Calculated properties

crystal & space group & functional & volume [Å³ per atom] \\
\hline
MnGeTe2 & R-3m & DFT (r2SCAN) & 25.9 \\